Computed values

## In8Ga3AlAs12 (space group I-4, #82)
the study of doping limits (r2SCAN, against HSE06's band edges) results
VBM-referenced Fermi energy at the hole-doping limit: -0.43 eV

## Al3SbTe3 (space group P-3m1, #164)
the study of doping limits (r2SCAN+rVV10, against HSE06's band edges) results
VBM-referenced Fermi energy at the hole-doping limit: 1.05 eV
depth of the n-type pinning level below the bottom of the conduction band: -0.15 eV
lower of the n-type and p-type doping limits: -0.15 eV